{"compound": "gas-phase dissociative electron attachment e⁻ + AlMe2(GeH3) → AlMe2⁻ + GeH3", "method": "PBE0-D3(BJ)//ωB97X-D3(BJ)", "remark": "not checked against measurements", "thermochemical threshold energy at 0 K [eV]": 2.13}
{"compound": "surface-hydroxylated m-HfO2(-111) (2.3 OH_t and 2.3 OH_br per nm²)", "system": "C atom (bonded to H, O and C, and to O of the surface) of intact adsorbed butanal, θ = 0.76 nm⁻²", "method": "r²SCAN+rVV10", "remark": "a bond of the surface opens", "bond length C-H [Å]": 1.10, "bond length C-O [Å]": 1.37, "bond length C-C [Å]": 1.52, "bond length C-O (to the surface) [Å]": 1.46, "height above the adsorbate-free surface's top heavy atom [Å]": 0.4}
{"compound": "bare (110) face of molybdenum", "system": "reaction [C4H7O]* + Mo(NtBu)2(NMe2)2 → NMe2* + [C4H7O]Mo(NtBu)2(NMe2)* (Mo(NtBu)2(NMe2)2 = bis(tert-butylimido)bis(dimethylamido)molybdenum) at a full inhibitor layer of butanal (bound by butanal → C4H7O* + ½ H2; 5.9 per nm²), less one molecule per cell,, in-plane cell area 1.54 nm², pressure of the gas 10 Pa", "method": "transition-state theory on rev-vdW-DF2//r²SCAN+rVV10", "remark": "not checked against measurements; from a constrained structure, not a true saddle; the final products' energy is unknown; with estimated vibrations", "log10 of the net rate per site in s⁻¹, ignoring competing reactions (150 °C)": -68.0, "log10 of the net rate per site in s⁻¹, ignoring competing reactions (250 °C)": -56.3, "log10 of the net rate per site in s⁻¹, ignoring competing reactions (350 °C)": -48.2}
{"compound": "amorphous InGaZnO4 of low density (4.75 g/cm³)", "system": "In atom (bonded to 4 O at 2.03 to 2.09 Å), defect-free, quenched sample 4", "method": "r2SCAN", "remark": "such values missed their lab check, which had only other elements; a learned potential made the glass", "quadrupole coupling C_Q of ¹¹⁵In [MHz]": 170, "field-gradient asymmetry η": 0.38}